Calculated properties

Cd4SSe6Te3Zn6 in Pm
functional: r²SCAN
computed band gap Eg: 0.31 eV

CuInPd2 in P4/mmm, point defect Co_Cu, sublattice concentration 1/8
functional: GGA-PBEsol
total spin magnetic moment of the cell: 1.768 μ_B
largest local magnetic moment (spin contribution): 1.693 μ_B